Formula; Space group; Case; Method; E_f [eV per atom]
Nb6AlSb; F4132; 2/2 SL; DFT (PBEsol); -0.3